{"formula": "Ti2NbMn3", "sg": "P4/mmm", "case": "neutral Mn-on-Ti antisite, 24-atom cell", "xc": "PBEsol+DMFT", "largest long-lived d-shell local moment in the paramagnetic state [μB]": 2.117, "largest instantaneous d-shell magnetic moment [μB]": 2.885}
{"formula": "m-HfO2", "case": "yttrium substituting for hafnium (YHf), 25% Y-doped", "xc": "PBEsol", "net magnetic moment of the simulation cell (spin only) [μB]": 0.999, "largest local spin magnetic moment μ_spin [μB]": 0.219}
{"formula": "Ba2Ru7O18", "sg": "P-1, no. 2", "case": "aluminum substituting for oxygen (AlO) (site 3 of 9), 1 in every 18 substituted", "xc": "PBEsol", "electronic density of states near the Fermi level (within about 0.4 eV) [states/eV per atom]": 0.554}
{"formula": "CaLa4N4", "sg": "I4/m, no. 87", "xc": "r2SCAN", "electronic density of states near the Fermi level (within about 0.2 eV) [states/eV per atom]": 0.520}
{"formula": "beta-PdCu", "case": "magnesium substituting for palladium (MgPd), 6.25% Mg-doped", "xc": "HSEsol", "electronic density of states near the Fermi level (within about 0.4 eV) [states/eV per atom]": 0.221}
{"formula": "CdSn5Te5S", "sg": "Cm, no. 8", "xc": "r2SCAN", "remark": "doubtful: the gap is so narrow that the bands may be inverted", "average electron effective mass [m_e]": 0.24}
{"formula": "Pt2Sn3", "sg": "P6_3/mmc, no. 194", "case": "germanium substituting for platinum (GePt), 25% Ge-doped", "xc": "HSE06", "electronic density of states near the Fermi level (within about 0.4 eV) [states/eV per atom]": 0.343}
{"formula": "NiCu3Al", "sg": "Cm, no. 8", "xc": "LDA", "electronic density of states near the Fermi level (within about 0.4 eV) [states/eV per atom]": 0.608, "largest local spin magnetic moment μ_spin [μB]": 0.000}